First-principles data

At the PBEsol level, a neutral vacant tantalum site (Va_Ta) in orthorhombic PdTa2Ti5 (Fmm2) (calculated in a cell of 32 atoms) shows a near-Fermi-level density of states (DOS, window half-width ≈ 0.4 eV) of 1.408 states/eV per atom. According to HSE06, tetragonal RhTi2 (I4/mmm) has a near-Fermi-level density of states (DOS, window half-width ≈ 0.4 eV) of 0.355 states/eV per atom. At the rVV10 level, an indium-for-platinum substitution (In_Pt) (site 2 of 2) in trigonal Pt2TiS5Se (P3m1) (25% In doping) shows a near-Fermi-level density of states (DOS, window half-width ≈ 0.4 eV) of 0.349 states/eV per atom. At the OFR2 level, triclinic W2NbS4Te2 (P1) shows a near-Fermi-level density of states (DOS, window half-width ≈ 0.4 eV) of 0.423 states/eV per atom. At the r2SCAN+SOC level, Al substituting for Ti in anti-CdI2-type Ti2O (P-3m1) (1 in 18) shows a near-Fermi-level density of states (DOS, window half-width ≈ 0.4 eV) of 0.336 states/eV per atom. At the AM05 level, trigonal Ta2Ba3LiO9 (P-3m1) shows a near-Fermi-level density of states (DOS, window half-width ≈ 0.4 eV) of 0.650 states/eV per atom. At the r2SCAN level, YLu7N4Bi4 (I-42m) shows a near-Fermi-level density of states (DOS, window half-width ≈ 0.4 eV) of 0.084 states/eV per atom and a mixing energy relative to Y2NBi and Lu2NBi in the P4/nmm structure of 8.981 meV atom⁻¹. According to PBEsol, a neutral In vacancy (next to 1 As and 3 N) in In3Ga3N4As2 (Cm) (36-atom cell) has a near-Fermi-level density of states (DOS, window half-width ≈ 0.4 eV) of 0.121 states/eV per atom. At the LDA level, trigonal TaHfS2Te2 (P3m1) shows a near-Fermi-level density of states (DOS, window half-width ≈ 0.4 eV) of 0.462 states/eV per atom. According to PBEsol, a gallium-for-gold substitution (Ga_Au) in purple plague (Al2Au) (7.69% Ga doping) has a near-Fermi-level density of states (DOS, window half-width ≈ 0.4 eV) of 0.268 states/eV per atom. At the PBEsol level, tetragonal Ir4La2AsP3 (P-4m2) shows a near-Fermi-level density of states (DOS, window half-width ≈ 0.4 eV) of 0.466 states/eV per atom. At the HSE06 level, Ta5NbW3Ru3 (Pm) (remark: doubtful: the average over energy may be far from the value at the Fermi level itself, and can even change the other way) shows a near-Fermi-level density of states (DOS, window half-width ≈ 0.4 eV) of 0.245 states/eV per atom. According to PBEsol, tetragonal BiMg8 (I4/mmm) has a near-Fermi-level density of states (DOS, window half-width ≈ 0.4 eV) of 0.406 states/eV per atom. According to r2SCAN, a platinum-for-palladium substitution (Pt_Pd) (12-fold site) in hexagonal Pd6SrSi4 (P-6m2) (substitution level 1/18) has a near-Fermi-level density of states (DOS, window half-width ≈ 0.4 eV) of 0.353 states/eV per atom. At the r2SCAN+SOC level, a neutral Ti-on-Nb antisite (site 2 of 3) in Nb2TiC3 (C2/m) (36-atom cell) shows a near-Fermi-level density of states (DOS, window half-width ≈ 0.4 eV) of 0.321 states/eV per atom. At the mBEEF level, rhombohedral Pt3PdNb6Ta6 (R3) shows a near-Fermi-level density of states (DOS, window half-width ≈ 0.4 eV) of 0.996 states/eV per atom. At the PBEsol level, CuMnZrS4 (Imma) shows a near-Fermi-level density of states (DOS, window half-width ≈ 0.4 eV) of 0.471 states/eV per atom, an electron spin polarization in an energy window around EF of -1.92 % and a largest local spin magnetic moment μ_spin of 3.063 μ_B. At the MGGAC level, a neutral palladium antisite on the indium site (Pd_In) in tetragonal InPd6Mn (P4/mmm) (calculated in a cell of 32 atoms) shows a near-Fermi-level density of states (DOS, window half-width ≈ 0.4 eV) of 0.777 states/eV per atom, an electron spin polarization in an energy window around EF of -17.82 %, a total magnetic moment per cell of 21.17 μ_B and a largest local spin magnetic moment μ_spin of 4.222 μ_B. According to r2SCAN, orthorhombic Si2GeSn (Imm2) has a near-Fermi-level density of states (DOS, window half-width ≈ 0.4 eV) of 0.048 states/eV per atom. According to HSE06+D3(BJ), a neutral vacant selenium site (Va_Se) (next to 2 Hf and 1 Sn) in monoclinic Sn2TaHf2Se10 (C2/m) (calculated in a cell of 45 atoms) (remark: doubtful: the cells may differ in a second way, such as a distortion that only some of them made, so their differences needn't come from the stated change) has a near-Fermi-level density of states (DOS, window half-width ≈ 0.4 eV) of 0.159 states/eV per atom. At the TM level, a neutral S vacancy (site 4 of 7) in TiMo3S7Se (Pm) (24-atom cell) shows a near-Fermi-level density of states (DOS, window half-width ≈ 0.4 eV) of 0.189 states/eV per atom. At the HSE06 level, a zinc-for-titanium substitution (Zn_Ti) in A15 IrTi3 (4.17% Zn doping) shows a near-Fermi-level density of states (DOS, window half-width ≈ 0.4 eV) of 0.817 states/eV per atom. At the r2SCAN level, tetragonal BiIn4Ag15 (P4/mmm) (remark: doubtful) shows a near-Fermi-level density of states (DOS, window half-width ≈ 0.4 eV) of 0.304 states/eV per atom. According to HSE06, a neutral vacant indium site (Va_In) in rhombohedral In3Pd3Mg (R-3m) (calculated in a cell of 28 atoms) has a near-Fermi-level density of states (DOS, window half-width ≈ 0.4 eV) of 0.338 states/eV per atom. At the PBEsol level, CrB-type NbB shows a near-Fermi-level density of states (DOS, window half-width ≈ 0.4 eV) of 0.244 states/eV per atom. At the r2SCAN level, a magnesium-for-zinc substitution (Mg_Zn) in monoclinic ZnAg4 (C2/m) (substitution level 1/7) shows a near-Fermi-level density of states (DOS, window half-width ≈ 0.4 eV) of 0.256 states/eV per atom. According to HSE06, a boron-for-carbon substitution (B_C) (site 1 of 4) in orthorhombic SnSi5C4Ge2 (Pmm2) (substitution level 1/16) has a near-Fermi-level density of states (DOS, window half-width ≈ 0.4 eV) of 0.078 states/eV per atom. According to r2SCAN, a neutral native silicon interstitial (Si_i) in triclinic CrSi4P4 (P1) (calculated in a cell of 36 atoms) has a near-Fermi-level density of states (DOS, window half-width ≈ 0.4 eV) of 0.151 states/eV per atom, an electron spin polarization in an energy window around EF of -68.16 %, a total magnetic moment per cell of 6 μ_B and a largest local spin magnetic moment μ_spin of 2.487 μ_B. According to MS0, a vanadium-for-cobalt substitution (6-fold site) in cubic Co7Hf4Ge6 (Im-3m) (substitution level 1/14) has a near-Fermi-level density of states (DOS, window half-width ≈ 0.4 eV) of 0.496 states/eV per atom. At the HSE06 level, an indium-for-gold substitution (In_Au) in tetragonal SnAu2Mg (P4/mmm) (substitution level 1/16) shows a near-Fermi-level density of states (DOS, window half-width ≈ 0.4 eV) of 0.283 states/eV per atom. At the r2SCAN level, a lithium-for-gallium substitution (Li_Ga) in GaTa2C MAX phase (substitution level 1/8) shows a near-Fermi-level density of states (DOS, window half-width ≈ 0.4 eV) of 0.331 states/eV per atom. According to r2SCAN, a nickel-for-platinum substitution (Ni_Pt) in monoclinic PtRu (C2/m) (substitution level 1/18) has a near-Fermi-level density of states (DOS, window half-width ≈ 0.4 eV) of 0.993 states/eV per atom.